DFT results

B on a Si site at the Si-terminated NiSi2(111)/N-terminated TiN(111) coincidence interface, interfacial solute density of one atom per 0.88 nm², 7:12 surface cells in coincidence at 10.9°, TiN side strained by -2.8% and -2.8% by RPBE (remark: not checked against measurements; an idealized interface, with no sites tried inside the TiN; the solute relaxes over 1 Å off that site) -> segregation energy from a substitutional site in bulk NiSi2 (negative if bound) (most stable site) -1.20 eV